DFT results

Sr2MgZn3Sn4 [P-4m2] / r2SCAN meta-GGA / reflectance at 450 nm: 59 % / reflectance at 550 nm: 55 % / reflectance at 633 nm: 49 % / reflectance at 650 nm: 48 %
Au6ZnSn intermetallic [C2/m, No. 12] / r2SCAN meta-GGA / reflectance at 450 nm: 58 % / reflectance at 550 nm: 71 % / reflectance at 633 nm: 76 % / reflectance at 650 nm: 77 %
W2Ir5Pd intermetallic [Amm2, No. 38] / r2SCAN meta-GGA / reflectance at 450 nm: 61 % / reflectance at 550 nm: 60 % / reflectance at 633 nm: 58 % / reflectance at 650 nm: 58 %
palladium gold antimonide PdAuSb [I4mm, No. 107] / r2SCAN meta-GGA / reflectance at 450 nm: 58 % / reflectance at 550 nm: 58 % / reflectance at 633 nm: 57 % / reflectance at 650 nm: 58 %
HfRhSn [P-62m] / r2SCAN meta-GGA / reflectance at 450 nm: 51 % / reflectance at 550 nm: 52 % / reflectance at 633 nm: 49 % / reflectance at 650 nm: 48 %
Ta6RuRh intermetallic [I4/mmm, No. 139] / r2SCAN meta-GGA / reflectance at 450 nm: 54 % / reflectance at 550 nm: 58 % / reflectance at 633 nm: 62 % / reflectance at 650 nm: 63 %
V4InC2P [P-6m2] / r2SCAN meta-GGA / reflectance at 450 nm: 49 % / reflectance at 550 nm: 51 % / reflectance at 633 nm: 50 % / reflectance at 650 nm: 49 %
CuPd2S4 [Fd-3m] / r2SCAN meta-GGA / reflectance at 450 nm: 47 % / reflectance at 550 nm: 60 % / reflectance at 633 nm: 55 % / reflectance at 650 nm: 54 %
tantalum boride Ta5B6 [Cmmm, No. 65] / r2SCAN meta-GGA / reflectance at 450 nm: 47 % / reflectance at 550 nm: 52 % / reflectance at 633 nm: 57 % / reflectance at 650 nm: 57 %
BaMg4Ge2Si [P4/mmm, No. 123] / r2SCAN meta-GGA / reflectance at 450 nm: 55 % / reflectance at 550 nm: 52 % / reflectance at 633 nm: 48 % / reflectance at 650 nm: 48 %
Ca4MgIn [C2/m] / r2SCAN meta-GGA / reflectance at 450 nm: 48 % / reflectance at 550 nm: 60 % / reflectance at 633 nm: 73 % / reflectance at 650 nm: 76 %
Ca2In5Bi5 intermetallic [C2/m, No. 12] / r2SCAN+rVV10 / reflectance at 450 nm: 66 % / reflectance at 550 nm: 66 % / reflectance at 633 nm: 64 % / reflectance at 650 nm: 64 %